Computed values

formula, symmetry, case, method, result
tetragonal Ti3Pd5, P4/mmm, -2.4% uniaxial strain parallel to [100], optB88-vdW, DOS within ~0.2 eV of EF 0.745 states/eV per atom
orthorhombic nickel trialuminide, Pmmm, -, r²SCAN, DOS within ~0.2 eV of EF 0.380 states/eV per atom; mean Fermi velocity ⟨vF⟩ 7.850 10⁵ m/s